Computed values

Formula	Symmetry	Functional	Shear modulus [GPa]	Young modulus [GPa]	measured
Hg5Se4S	P3m1	r2SCAN+rVV10	12	34	-
Au2SnSr2	No. 71	r2SCAN+rVV10	24	64	-
Ni2ScSi3	No. 139	DFT (PBEsol)	77	197	-
CrF3	No. 167	DFT (r2SCAN)	47	102	-
Ni4Be3Si	R-3m	DFT (r2SCAN)	64	174	-
B2Ir2Sc	No. 70	DFT (r2SCAN)	58	159	-
Nb3C	Pmmn	DFT (r2SCAN)	90	237	-
Co2GaLi3O6	No. 12	r2SCAN+U	98	242	-
Al10Re2Th	No. 63	DFT (r2SCAN)	79	197	-
AlLa2Te	No. 12	DFT (r2SCAN)	21	54	-
Cu2ZnSnTe2Se2	C2	DFT (r2SCAN)	25	66	-
B4CrHf	No. 191	DFT (r2SCAN)	217	501	-
InAl3As4	P-43m	DFT (r2SCAN)	40	101	-
Nb2Si	No. 140	DFT (r2SCAN)	108	274	-
tetragonal BFe3	No. 82	DFT (r2SCAN)	95	245	BFe3 (amorphous): Young's modulus = 185 GPa (at magnetic saturation)
O5PSb	No. 19	DFT (r2SCAN)	59	143	-